gallium arsenide (GaAs), gallium-site boron neighboring arsenic-site oxygen (B_Ga–O_As), charge 0, spin 1/2, about C3v symmetry, nucleus: Ga with 4 As at 2.46 Å, 7.62 Å from the atom with the most spin, mean of 3 alike / DD-PBE0 on HSE06 geometries (remark: this charge is never the stable one; the isotropic part lacks core polarization) / Fermi contact term for ⁶⁹Ga: 31.0 MHz / b(⁶⁹Ga) (axial hf term, A∥ = a + 2b): 1.05 MHz
tantalum carbide (TaC) (Fm3̄m), bismuth diffusion by exchange with a vacancy, substitutional on the C site, paired with a C vacancy, chemical potentials limited by the elemental phases or spontaneous vacancy formation, competing compounds neglected / RPBE on r2SCAN geometries (remark: the same calculation in r2SCAN missed its lab check; may not be converged with the cell's size; diffusion in real samples may be far faster) / diffusion activation energy at the equilibrium vacancy concentration under Ta-rich conditions: 3.22 eV / diffusion activation energy at the equilibrium vacancy concentration under C-rich conditions: 3.64 eV
hexagonal lanthanum oxide, oxygen-site fluorine neighboring lanthanum-site silicon (F_O–Si_La), charge +1, spin 1/2, on the O site with 6 La at a mean 2.73 Å, about C1 symmetry, nucleus: Si with 4 O at 1.65 to 1.68 Å, part of the defect, 3.97 Å from the atom with the most spin / DD-PBE0 on HSE06 geometries (remark: this charge is never the stable one; the cell is far too small for this state; the isotropic part lacks core polarization) / ²⁹Si isotropic hyperfine coupling constant: -15.4 MHz / ²⁹Si anisotropic hyperfine parameter b (with A∥ = a + 2b): -0.33 MHz
freestanding ZrO₂ membrane with (111) faces and 6 cation layers, derived from the monoclinic P21/c polymorph, 2 substitutional Al (surface-layer Zr site) and 1 V_O per 49 Å² supercell, clean slab / LDA on r2SCAN+rVV10 geometries (remark: the same calculation in r2SCAN+rVV10 missed its lab check) / E_seg (referenced to the film center, negative if favorable): -0.779 eV per Al
Pca21 ZrO₂ with N replacing 1.56% of the anions and Cl replacing 1.56% of the anions, Zr₃₂O₆₂NCl cell at its equilibrium lattice parameters / DFT (LDA) (remark: not checked against measurements) / VRH bulk modulus: 219 GPa / shear modulus G (VRH): 107 GPa
copper dialuminide (CuAl₂) (I4/mcm), rhenium diffusion by exchange with a vacancy, substituting for Al, as a complex with a vacant Al site / DFT-r2SCAN / Bader charge on Re at the saddle point: -2.10 e / μ(Re) at the transition state: 0 Bohr magnetons / saddle-point relaxation volume: -9.9 Å3 / shortest Re-Cu interatomic distance at the saddle point: 2.51 Å / shortest Re-Al interatomic distance at the saddle point: 2.70 Å
ClF₃ on Ge(100)-(2×1) where every dimer carries one OH on one atom and one H on the other, the OH always on the same side of the row, 0.78 intact molecules per nm² / HSE06-D3//r2SCAN+rVV10 (remark: not checked against measurements; at best metastable, as a reacted form is lower in r2SCAN+rVV10) / adsorption energy (negative if bound): -0.61 eV
Ti(OSiH₃)₂(OH)-OSiH₃ (cluster model of titanium silicate) undergoing acid hydrolysis of its Ti-O bond by H₃O⁺ in water, hydrolysis reaction, 3 additional explicit waters, etchant concentration 1 mol/L / ωB97M-V/SMD//B3LYP-D4 (remark: this method missed its lab check; includes the metal's uptake of water; the metal may hold too few waters; forms with a further bridge, which can be much lower, were left out) / ΔE_elec of the reactant complex vs. separated reactants: -96.9 kJ/mol / electronic barrier to Ti–O bond scission measured from the separated reactants: -35.8 kJ/mol / electronic energy of the product complex relative to the isolated reactants: -64.3 kJ/mol